harmonic transition-state theory on optB88-vdW//rev-vdW-DF2 predicts that the Ru(C6H6)(chd)* to Ru(cyclo[CCHCHCHCHCH])(chd)* + H* conversion on the (0001) surface of ruthenium precovered with 7.5 CO per nm² (1.59 nm² cell, chd: 1,3-cyclohexadiene) (remark: the same calculation in rev-vdW-DF2 missed its lab check on clean surfaces' barriers; any barrier to entering the layer is left out) has a log10 of the reaction probability per collision from the gas (300 °C, if the layer doesn't block it) of 0.0.

harmonic transition-state theory on r2SCAN+rVV10//rev-vdW-DF2 gives (CH3)2NNH2(a) → N(CH3)2(a) + NH2(a) on oxygen-precovered molybdenum (110) at 10.7 O nm⁻² (slab cell with a surface area of 1.12 nm²) (remark: the same calculation in rev-vdW-DF2 missed its lab check on clean surfaces' barriers; the layer has a lower arrangement that the search missed; any barrier to entering the layer is left out) a log10 of the reaction probability per collision from the gas (300 °C, if the layer doesn't block it) of 0.0.

harmonic transition-state theory on optB88-vdW//rev-vdW-DF2 predicts that the decomposition of CH3CH2I* to C2H5* + I* over Ir(111) in the presence of coadsorbed cyclopentadienyl (Cp) at 1.9 nm⁻² (slab cell with a surface area of 1.61 nm²) (remark: the same calculation in rev-vdW-DF2 missed its lab check on clean surfaces' barriers; the layer has a lower arrangement that the search missed; any barrier to entering the layer is left out; further bonds break past the saddle) has a log10 of the reaction probability per collision from the gas (300 °C, if the layer doesn't block it) of 0.0.

harmonic transition-state theory on RPBE//rev-vdW-DF2 predicts that the reaction Rh(C2H4)2(acac)* → Rh(C2H4)(acac)* + C2H4* on Rh(211) precovered with 5.6 CH3 per nm² (1.78 nm² cell, acac: acetylacetonate) (remark: DFT didn't follow the whole path; may be too fast, as any rise to the separated fragments isn't counted) has a log10 of the reaction probability per collision from the gas (300 °C, if the layer doesn't block it) of -36.4.